Calculated properties

Formula & Case & Method & Remark & Solution energy (taking up wurtzite BeO and giving off rutile TiO2) [eV per Be] \\
\hline
free-standing slab model of the anatase (I41/amd) TiO$_{2}$ (101) surface containing 6 cation layers & 2×1, bare, 1 Be for Ti and 1 O vacancy per cell (39 Å²), dopants in the cation layer just beneath the outermost one & one-shot HSE06 on r²SCAN+rVV10 orbitals and geometries & not checked against measurements & 2.110 \\